Simulation summary

| Formula | Space group | Theory | Volume [Å³/atom] |
|---|---|---|---|
| trigonal Zn2V3TiC2 | P3m1, #156 | r2SCAN | 12.3 |
| tetragonal Al4Sr | I4/mmm, #139 | r2SCAN | 22.2 |
| tetragonal Ti3Ba2O8 | P4bm, #100 | r2SCAN | 16.6 |
| IrSbTe | P213 | r²SCAN+D4 | 22.1 |